{"formula": "α-cristobalite SiO2(101) with 4.9 single silanols per nm²", "case": "reaction O-VO(OiPr)2* + H2O → O-VO(OH)(OiPr)* + iPrOH (co-reactant's ligand exchange; following O-H* + VO(OiPr)3 → O-VO(OiPr)2* + iPrOH; the grafted V is bonded to one O of the surface), 1.63 nm² cell", "xc": "r2SCAN+rVV10", "remark": "the reference surface relaxed to a lower form", "Bader net atomic charge on the reacting V atom, transition state [e]": 2.28}